{"formula": "an extra F atom in amorphous TaC", "case": "mean over cells, most stable site half filled in equilibrium with ideal F2 gas", "xc": "DFT-r2SCAN", "remark": "not checked against measurements; the glass itself settled at a site, which makes this unsure; a most stable site has a host atom moved to another place, and a lower one may have been missed; a site's energy may be too low, if the glass itself settled; a learned potential made the glass", "log₁₀ P (gas pressure P in bar) at 25 °C": -130.4, "log₁₀ P (gas pressure P in bar) at 100 °C": -102.5, "log₁₀ P (gas pressure P in bar) at 400 °C": -53.2}
{"formula": "an extra F atom in amorphous Ta50Si20N30", "case": "mean over cells, most stable site half filled in equilibrium with ideal F2 gas", "xc": "RPBE on rescaled r²SCAN geometries", "remark": "not checked against measurements; a most stable site has a host atom moved to another place, and a lower one may have been missed; the glass itself settled at a site, which makes this unsure; a learned potential made the glass", "log₁₀ P (gas pressure P in bar) at 25 °C": -84.6, "log₁₀ P (gas pressure P in bar) at 100 °C": -65.9, "log₁₀ P (gas pressure P in bar) at 400 °C": -32.9}